First-principles data

the transition state of the gas-phase protolysis PtF6 + (CH3)3CNH2 → Pt((CH3)3CNH)F5 + HF, triplet path; ωB97X-D3(BJ); Pt···F separation in the bond undergoing cleavage: 2.62 Å; breaking-bond Pt-F MBO: 0.17; H···N separation in the bond undergoing cleavage: 1.61 Å; breaking-bond H-N MBO: 0.12; forming Pt–N bond length: 2.69 Å; MBO(Pt···N) for the bond being formed: 0.17